When an N vacancy near the heterointerface of Al0.25Ga0.75N grown pseudomorphically on GaN(0001) (6.2 Å deep in GaN from interface 2, the N-polar (000-1) face of GaN in contact with Al0.25Ga0.75N, 4-fold Ga coordinated) is calculated with HISS (remark: one site in one model; the same calculation in HSE06 missed its lab check), the transition level above valence band of GaN (+3/+1) is 0.89 eV, the transition level above valence band of GaN (+1/0) is 3.62 eV and the transition level above valence band of GaN (0/-1) is 3.67 eV.